Formula	Space group	System	Method	Remark	Result
CuAuBi3	P21/m	-	r2SCAN	doubtful	electronic density of states near the Fermi level (within about 0.2 eV) 0.414 states/eV per atom
MgCdZn₂TeS₃	Cm	-	PBEsol	-	E_f -0.8 eV/atom
Hf₃ZrO	Pm3̄m	-	PBEsol	-	calculated VBM–CBM gap 0.0 eV
TiMo₂Se₆	P3m1	-1.5% biaxial strain parallel to (0001), zero out-of-plane strain	MS-B86bl	-	electronic density of states near the Fermi level (within about 0.2 eV) 0.128 states/eV per atom
SrCaMgPAs	Cmc2₁	at p = 0.5 GPa	DD-PBE0	-	calculated direct band gap 2.070 eV
Hf₅Al	Cmmm	-	HSE06	-	electronic density of states near the Fermi level (within about 0.2 eV) 0.778 states/eV per atom; VRH shear modulus G 59.56 GPa; VRH-averaged elastic modulus E 150.1 GPa; Poisson's ratio (Hill) 0.260; polycrystalline P-wave velocity 3.927 km s⁻¹; transverse acoustic velocity v_T in polycrystalline form 2.237 km s⁻¹
Zr₂S	P6₃/mmc	+1.5% [0001] uniaxial strain	PET-OMAD-S (machine-learned potential)	-	average volume per atom 20 A^3/atom
Cu₂MnSnSSe₃	Cm	-	LDA	doubtful: it includes the strain energy of another functional's geometry	E_f -0.2 eV/atom